Calculated properties

r²SCAN ΔSCF on HSE06 geometries predicts that an N atom (bonded to 1 Si at 1.85 Å and 3 Ga at 1.94 to 2.00 Å; bonded to the added Si; 1.4 Å into the GaN from the interface at the Ga face (0001) of GaN) at a Ga dangling bond (backed by three N) with Si in place of the Ga (charge 0; 0.6 Å into the GaN from the interface at the Ga face (0001) of GaN) in a stack of SiO$_2$/GaN structure with polar interfaces (remark: atoms' shifts narrowly missed their lab check; one small model of the interface) has an E$_B$(N 1s, with defect) − E$_B$(N 1s, same atom without defect) of 0.13 eV.
ωB97M-V//ωB97X-D3(BJ) predicts that the gas-phase ligand exchange Mo(CH2CHCH2)Cp(CO)2 + Al(C2H5)3 → Mo(C2H5)Cp(CO)2 + Al(CH2CHCH2)(C2H5)2 (remark: not checked against measurements) has a ΔH‡ (298 K, singlet path, vs. separated reactants) of 102.2 kJ/mol.
r2SCAN meta-GGA predicts that gallium diffusion by exchange with a vacancy in WC (space group P-6m2, no. 187) (at a W lattice site with a paired W vacancy, rich limits bounded by the pure elements or by spontaneously forming vacancies, no competing compounds included) (remark: this method missed its lab check; diffusion in real samples may be far faster) has a W-rich activation energy for diffusion via equilibrium vacancies of 9.02 eV and a C-rich activation energy for diffusion via equilibrium vacancies of 8.56 eV.
HSE06 on r²SCAN+rVV10 geometries predicts that zinc blende ZnO with Mn on 25% of the cation sites (stress-free, one quasi-random Zn36Mn12O48 cell) (remark: not checked against measurements; an electronic state is unsure; a structure has almost no gap, so the k-mesh may be too coarse) has an energy relative to the wurtzite phase of 23.9 meV per formula unit.
r²SCAN+rVV10 gives the etch step Br2(g) → Br (held as an anion, near the surface but with no covalent bond to it) + Br (on a further Si and a further Si), with the surface's Si-Si parted (the first reaction of Br2 near the Si-Si back bond of (*Si)2(*SiH)SiBr) on hydrogen-passivated Si(100)-2×1 surface with one hydrogen atom on each dimer atom (supercell cross-section 1.18 nm²) a Δμ$_z$ per cell (TS − initial surface, z pointing out of the surface) of -0.55 e Å and an out-of-plane dipole change per cell with the reaction products still adsorbed (relative to the surface before reaction, positive outwards) of -0.79 e Å.
DFT (PBEsol) gives Ru$_{48}$W$_{12}$C$_{40}$ in the amorphous state (melt-and-quench method) (remark: some light atoms bonded to each other; a learned potential made the glass) a density of 11.2 g/cm³.
ωB97M-V/SMD//B3LYP-D4 predicts that the first intermediate in the aqueous cleavage of the Si-O bond of Si(OH)3-OSO2OH (a cluster model of SiO2 in sulfuric acid) by H3PO4 with H3O⁺ (3 further explicit waters, etchant at 1 mol/L, its parts already together, associative path; at this point: adduct) has a bond order (Wiberg) of the Si–O linkage to the departing fragment of 0.62, an intrinsic atomic orbital partial charge on the central silicon atom of 1.90 e and an IAO partial charge of the leaving oxygen atom of -0.95 e.
optB88-vdW//rev-vdW-DF2 predicts that the reaction NH* + O* → OH* + N* on Al/Cu-terminated η2-CuAl(001) (axes b < c < a) (remark: the same calculation in rev-vdW-DF2 missed its lab check) has an activation energy relative to the separately adsorbed reactants of 1.55 eV.
r²SCAN on r²SCAN+rVV10 geometries predicts that an O atom (in CH3O; bonded to C, and to Ga of the surface; accepting an H bond from O) of the adsorbed product of the step OH* + MeOH → OMe* + H2O on hydroxylated (010) face of beta-Ga$_2$O$_3$ bearing 5.8 terminal and 5.8 bridging OH groups per square nanometer (surface concentration Γ = 0.73 nm⁻²) (remark: the product may have lower forms) has a Bader charge on O in the ground state of -1.24 e, a Bader charge on O in the core-hole state, including the charge of the hole of -0.72 e and an extra electrons in the adsorbate's Bader volumes with the core hole relative to the ground state (overestimate of charge transfer) of 0.28.
harmonic transition-state theory on optB88-vdW//rev-vdW-DF2 predicts that the reaction H2* + I* → HI* + H* on Al-terminated θ-CuAl2(001) precovered with 6.8 I per nm² (cell cross-section 1.46 nm^2) (remark: the same calculation in rev-vdW-DF2 missed its lab check on clean surfaces' barriers; the surface itself rearranges; the path may rise further; only an estimate, as no saddle converged) has a log10 k$_{fwd}$ (s⁻¹ per site, unit coverages) at 200 °C of 2.3, a log10 k$_{fwd}$ (s⁻¹ per site, unit coverages) at 300 °C of 3.6, a log10 k$_{fwd}$ (s⁻¹ per site, unit coverages) at 400 °C of 4.5 and a log10 of the reverse rate coefficient in s⁻¹ per surface site at 300 °C, for unit coverages of the reacting species of 6.4.
HSE06-D3//r²SCAN+rVV10 gives CF4 adsorbed on hydroxylated bixbyite In2O3(111), with 3.4 bridging OH per nm² (coverage 0.56 per nm², intact) (remark: not checked against measurements) an adsorption energy, defined as E(adsorbate/surface) − E(surface) − E(free adsorbate) of -0.23 eV.
rev-vdW-DF2 predicts that the band of the O-H stretch of OH bonded to Si (one mode per cell) at the reacting site before the step Mg-O-H* + HfCl4 → Mg-O-HfCl3* + HCl (earlier: MgCp2 binds at O-H and loses Cp as CpH, then H2O replaces the grafted group's Cp with OH, releasing CpH) on hydroxylated α-cristobalite SiO$_2$(101) (single silanols, 4.9 OH/nm²) (supercell cross-section 1.6 nm²) (remark: not checked against measurements; other bonds also changed, which the equation doesn't show) has an IR intensity per cell with the field normal to the surface of 3.3 km/mol.